Computed values

Formula & Symmetry & Case & Method & Result & experiment \\
\hline
SiO2 & P6322 & Si-site Au, substituted fraction x = 1/12 & HSE06 & calculated widest gap near the Fermi level 3.761 eV; calculated gap between filled and empty levels 1.863 eV; net spin moment of the cell 3 μB; largest spin moment on one atom 1.035 μB & undoped SiO2 (quartz, P3121): band gap = 9.0 eV (approximate) \\
Al2SnTe & I-42d & - & HSE06 & bulk modulus 47 GPa & - \\
Ag3PS4 & Pmn21 & Ag-site Ta (site 1 of 2), substituted fraction x = 1/12 & HSE06 & substitution energy 0.83 eV & - \\
Y2IrSi & Amm2 & - & GGA-PBEsol & transverse speed of sound in a polycrystal 2.069 km/s; elastic Debye temperature 250.0 K & - \\